ordered GaAs0.25Sb0.75 (Cm, No. 8) by r²SCAN => atomic volume 27.3 Å³ per atom
Cu6STe5 (Pmm2, No. 25), +1% isotropic strain within the (001) plane by r²SCAN (remark: doubtful: it includes the strain energy of another functional's geometry) => strain energy per atom -0.583 meV per atom